We ran r2SCAN on LiPaPd2As2 [P-3m1] and found that its average Bader charge of Li is 0.86 e, its average Bader charge of Pa is 1.81 e, its average Bader charge of Pd is -0.50 e and its average Bader charge of As is -0.84 e.